Computed values

| crystal | symmetry | case | theory | average transverse strain [%] |
|---|---|---|---|---|
| HfPd8 | No. 139 | +2% uniaxial deformation along [001] | DFT (r2SCAN) | -0.800 |